First-principles data

Q: What does MEAM (force field) give for Co1 Mn2 Ni1 (No. 123) (remark: doubtful: it relaxed to a cell whose proportions differ from the given one's by over 8%)?
A: The C11 is 110.0 GPa, the C12 is 225.7 GPa, the C13 is 156.0 GPa, the C33 is 216.2 GPa and the C44 is 88.76 GPa.

Task: estimate the PBEsol result for Mo2 Nb1 (No. 164) (remark: doubtful: the cell is unstable against strain in DFT).
Answer: C11 290.4 GPa, C12 198.8 GPa, C13 174.0 GPa, C33 350.7 GPa and C44 -7.44 GPa

Task: estimate the EAM (force field) result for TiCoNi2Al2 (P3m1).
Answer: C11 169.6 GPa, C12 85.50 GPa, C13 60.08 GPa, C33 200.3 GPa and C44 18.67 GPa

Q: What does MACE-MPA-0 (machine-learned potential) give for ScAlO₃ (scandium aluminate) (No. 167) (remark: doubtful: the cell is unstable against strain in DFT)?
A: The C11 is 177.7 GPa, the C12 is 391.7 GPa, the C13 is 87.88 GPa, the C33 is 287.6 GPa and the C44 is 82.78 GPa.

Q: What does PBEsol give for S2 Sc2 Se1 (No. 119) (remark: doubtful: the cell is unstable against strain in DFT)?
A: The C11 is 101.9 GPa, the C12 is 40.34 GPa, the C13 is 51.22 GPa, the C33 is 155.9 GPa and the C44 is -36.92 GPa.

Q: What does PET-MAD-S 1.6 (machine-learned potential) give for fcc indium?
A: The C11 is 35.08 GPa, the C12 is 40.30 GPa and the C44 is 2.96 GPa.

Q: What does MACE-MPA-0 (machine-learned potential) give for Fe5 Ni1 (No. 166)?
A: The C11 is 71.03 GPa, the C12 is 71.34 GPa, the C13 is 73.56 GPa, the C33 is 93.28 GPa and the C44 is 24.08 GPa.

Q: What does MACE-MPA-0 (machine-learned potential) give for RbFe2Bi2 (I4/mmm)?
A: The C11 is 39.65 GPa, the C12 is 42.01 GPa, the C13 is 28.72 GPa, the C33 is 62.93 GPa and the C44 is 15.61 GPa.

Q: What does MACE-MPA-0 (machine-learned potential) give for Br1 N1 Ti2 (No. 187)?
A: The C11 is 271.6 GPa, the C12 is 63.07 GPa, the C13 is 63.87 GPa, the C33 is 294.2 GPa and the C44 is -333.0 GPa.

Task: estimate the MACE-MPA-0 (machine-learned potential) result for CaZrO₃ (calcium zirconate) (No. 156).
Answer: C11 205.9 GPa, C12 185.7 GPa, C13 97.45 GPa, C33 183.0 GPa and C44 72.91 GPa

Task: estimate the PBE result for La1 N1 O4 (No. 141).
Answer: C11 138.3 GPa, C12 22.48 GPa, C13 83.43 GPa, C33 329.1 GPa and C44 36.34 GPa

Task: estimate the SevenNet-l3i5 (machine-learned potential) result for Ag2 Ca1 P2 (No. 139).
Answer: C11 100.1 GPa, C12 41.04 GPa, C13 52.01 GPa, C33 104.1 GPa and C44 -1.98 GPa

Task: estimate the PET-OMAD-S (machine-learned potential) result for β-tin nitride (No. 176).
Answer: C11 152.2 GPa, C12 108.5 GPa, C13 68.74 GPa, C33 238.1 GPa and C44 -14.99 GPa

Q: What does PET-MAD-S 1.6 (machine-learned potential) give for AgInSe₂ (silver indium selenide) (No. 129)?
A: The C11 is 84.63 GPa, the C12 is 40.85 GPa, the C13 is 41.33 GPa, the C33 is 87.84 GPa and the C44 is -5.53 GPa.

Q: What does SevenNet-0 (machine-learned potential) give for Ba2 O8 Si2 Zr1 (No. 100)?
A: The C11 is 167.4 GPa, the C12 is 74.00 GPa, the C13 is 45.13 GPa, the C33 is 71.56 GPa, the C44 is -0.03 GPa and the highest Γ-point phonon frequency of the simulation cell is 995.7 1/cm.